Relaxed structures from a DFT study of a free-standing (001) film of 4 cation layers cut from polar orthorhombic (Pca21) Hf0.5Zr0.5O2; polar axis c, Hf and Zr in alternate planes, 1×2 cell, with 1 × (O²⁻ added on the positive face and O²⁻ taken off on the negative face) per 53 Å² cell

They can include metastable forms, forms that only their symmetry keeps from distorting, and reference structures, such as a clean host or a free molecule. Many lattices were held, and may come from another functional. Learned potentials proposed many of the starting structures, and made any amorphous part.

A film (8 Hf, 32 O and 8 Zr atoms), relaxed in r2SCAN+rVV10:
48
Lattice="5.0381 0 0 -0.0032 10.4978 0 0 0 24.4" pbc="T T F"
O 1.803 1.282 7.01
O 1.762 4.191 7.211
O 4.907 9.179 7.323
O 4.609 6.352 7.72
Zr 2.723 2.63 8.034
Hf 0.782 0.138 8.252
O 4.257 1.369 8.608
Hf 1.057 5.381 8.57
Zr 3.971 8.024 8.592
O 2.368 9.428 9.208
O 2.343 6.753 9.391
O 1.811 1.57 9.627
O 2.474 4.061 9.696
O 0.016 4.399 10.012
O 4.951 9.681 10
O 4.833 7.123 10.238
Hf 3.393 0.474 10.524
Zr 1.418 8.283 10.833
Hf 3.525 5.481 10.875
Zr 1.179 3.015 11.128
O 4.445 1.977 11.279
O 2.816 9.501 11.9
O 2.459 6.898 11.975
O 2.154 1.391 12.157
O 2.61 4.184 12.225
O 4.808 5.888 12.52
O 0.488 8.787 12.648
O 0.41 3.408 13.096
Zr 3.656 2.503 13.29
Zr 3.944 7.655 13.259
Hf 1.552 10.365 13.54
O 4.811 0.779 13.731
Hf 1.168 5.142 13.886
O 2.698 6.392 14.542
O 3.012 9.065 14.592
O 2.56 1.309 14.676
O 2.868 3.835 14.783
O 0.179 6.951 14.815
O 0.715 9.619 15.568
Hf 4.156 0.365 15.746
O 0.514 4.627 15.711
Zr 1.755 7.862 15.755
Hf 3.676 5.258 16.135
O 0.094 1.973 16.21
Zr 1.987 2.536 16.399
O 2.939 6.983 17.019
O 2.818 0.873 17.129
O 2.892 4.023 17.39

A film (8 Hf, 32 O and 8 Zr atoms), relaxed in r2SCAN+rVV10:
48
Lattice="5.0381 0 0 -0.0032 10.4978 0 0 0 24.3" pbc="T T F"
O 1.838 1.12 7.013
O 2.123 4.305 7.121
O 4.846 9.002 7.27
O 4.735 3.346 7.807
Zr 2.897 2.628 7.898
Hf 0.773 0.059 8.214
Hf 0.781 4.815 8.463
Zr 3.695 8.09 8.49
O 4.376 6.258 8.686
O 4.108 0.92 8.782
O 2.132 9.254 9.212
O 2.314 3.818 9.597
O 1.995 6.596 9.649
O 1.728 1.309 9.714
O 4.689 9.128 9.967
O 5.008 4.287 10.38
Hf 3.274 0.225 10.542
Hf 3.329 5.381 10.696
Zr 1.149 8.006 10.955
Zr 1.139 2.8 11.111
O 4.542 1.547 11.437
O 4.582 6.799 11.443
O 2.607 9.17 11.864
O 2.718 3.946 12.131
O 2.195 1.207 12.27
O 2.241 6.448 12.344
O 0.248 8.87 12.748
O 0.406 3.488 13.009
Zr 3.748 2.291 13.292
Zr 3.791 7.568 13.262
Hf 1.443 10.272 13.599
Hf 1.643 4.918 13.776
O 4.846 0.865 14.113
O 0.118 6.261 14.136
O 2.896 9.074 14.468
O 3.271 3.825 14.696
O 2.429 1.245 14.891
O 2.782 6.484 15.047
O 0.556 9.451 15.499
O 0.893 4.158 15.65
Hf 3.869 10.49 15.874
Hf 4.434 5.466 16.007
Zr 1.772 8.005 16.143
Zr 2.502 2.943 16.39
O 3.879 1.611 17.005
O 0.39 6.839 16.968
O 2.99 9.162 17.105
O 3.317 4.441 17.287

A film (8 Hf, 32 O and 8 Zr atoms), relaxed in r2SCAN+rVV10:
48
Lattice="5.0381 0 0 -0.0032 10.4978 0 0 0 24" pbc="T T F"
O 2.392 0.846 7.007
O 2.061 3.926 7.021
O 0.21 8.956 7.515
O 4.648 6.019 7.667
Zr 3.1 2.422 7.906
O 4.949 1.724 8.197
Hf 1.089 0.087 8.272
Hf 1.232 5.077 8.352
Zr 3.976 7.761 8.359
O 2.287 6.586 9.203
O 2.652 9.257 9.254
O 2.659 3.914 9.519
O 2.264 1.383 9.557
O 0.277 4.484 10.059
O 4.664 7.218 10.17
O 0.293 9.913 10.171
Hf 3.599 5.353 10.721
Zr 1.438 8.141 10.667
Hf 3.611 0.269 10.812
Zr 1.312 2.786 10.925
O 4.444 2.127 11.039
O 2.344 6.631 11.85
O 2.776 9.223 11.903
O 2.138 1.251 12.059
O 2.674 4.049 12.065
O 4.691 5.817 12.555
O 0.492 8.485 12.55
O 4.521 0.446 12.839
O 0.565 3.26 13.015
Zr 3.787 7.706 13.149
Zr 3.797 2.36 13.224
Hf 1.346 5.112 13.407
Hf 1.27 10.233 13.378
O 2.478 6.531 14.389
O 2.373 1.179 14.453
O 2.795 9.084 14.458
O 2.921 3.888 14.63
O 4.899 7.124 14.99
O 4.754 1.837 15.17
O 0.396 9.749 15.265
O 0.573 4.592 15.412
Zr 1.471 2.645 15.638
Hf 3.799 5.558 15.617
Hf 3.585 0.161 15.809
Zr 1.732 8.018 15.918
O 2.569 1.699 16.901
O 2.681 6.459 16.925
O 2.721 9.315 16.993

A film (8 Hf, 32 O and 8 Zr atoms), relaxed in r2SCAN+rVV10:
48
Lattice="5.0381 0 0 -0.0032 10.4978 0 0 0 24.5" pbc="T T F"
O 3.315 8.852 6.98
O 0.814 0.734 7.207
O 0.274 6.16 7.373
O 1.448 3.437 7.675
Hf 2.219 10.078 8.006
Zr 0.016 2.159 8.245
Zr 4.311 7.608 8.19
Hf 1.304 5.1 8.711
O 0.862 8.79 8.738
O 3.315 1.061 8.933
O 2.849 6.444 9.163
O 4.879 3.944 9.674
O 3.228 9.124 9.689
O 0.559 1.351 10.016
O 0.276 6.58 10.022
O 2.295 4.229 10.475
Zr 1.702 8.04 10.596
Hf 3.97 0.234 10.826
Hf 3.922 5.396 10.994
Zr 1.123 2.876 11.344
O 0.462 9.452 11.395
O 2.631 6.738 11.839
O 2.559 1.38 11.886
O 2.905 9.278 12.219
O 4.619 3.869 12.297
O 4.952 1.216 12.623
O 4.965 6.381 12.639
O 2.015 3.678 13.131
Hf 1.363 10.259 13.15
Zr 3.653 7.727 13.499
Zr 3.552 2.396 13.695
Hf 0.793 5.09 13.941
O 0.236 8.898 14.043
O 1.887 1.263 14.503
O 2.266 6.503 14.467
O 4.312 4.002 14.829
O 2.683 9.209 14.855
O 4.742 6.617 15.324
O 4.195 1.542 15.607
O 1.649 4.331 15.768
Zr 1.225 8.02 15.853
Hf 2.493 0.457 16.217
Hf 3.253 5.486 16.256
Zr 0.3 3.026 16.551
O 1.081 9.678 16.869
O 2.313 6.95 17.124
O 1.721 1.874 17.31
O 4.232 4.3 17.52
